Calculated properties

PBE gives Na6LiAgS4 (space group C2/m, no. 12) (remark: doubtful) a hole effective mass mh* harmonically averaged over directions of 1.753 m_e.